First-principles data

MoHfP (P-62m) by DFT (r2SCAN) -> volume 16 Å³/atom